First-principles data

tetragonal CaIrFeGe$_{2}$ in I-4m2, $\mathrm{Sc_{Ca}}$ defect, site fraction 1/5 by r²SCAN+rVV10 (remark: doubtful: it includes the strain energy of another functional's geometry) -> energy of substitution 0.25 eV